DFT results

PET-OMat-S (machine-learned potential) predicts that rhombohedral ZnAlSbS (R3m) has a formation energy from the elements of -0.43 eV atom⁻¹.

PET-OMat-S (machine-learned potential) gives KMgSbBr2Cl4 (C2) a formation energy from the elements of -1.54 eV atom⁻¹.

DFT (PBEsol) predicts that tetragonal BaMn2Si2 (I4/mmm) has a formation energy from the elements of -0.24 eV atom⁻¹.

r2SCAN meta-GGA gives monoclinic InGaB2P4 (C2) (atomic ordering with C2 symmetry) a formation energy from the elements of -0.13 eV atom⁻¹.

DFT (PBEsol) predicts that hexagonal Ta2Nb2VN5 (P-6m2) has a formation energy from the elements of -1.34 eV atom⁻¹.

SevenNet-0 (machine-learned potential) predicts that cubic ScNi2Sb (Fm-3m) has a formation energy from the elements of -0.55 eV atom⁻¹.

r2SCAN+rVV10 predicts that AgCuS6 (C2/m) has a formation energy from the elements of -0.10 eV atom⁻¹.

SCAN+rVV10 predicts that MoPb3S6Se2 (C2/m) (remark: doubtful: it includes the strain energy of another functional's geometry) has a formation energy from the elements of -0.17 eV atom⁻¹.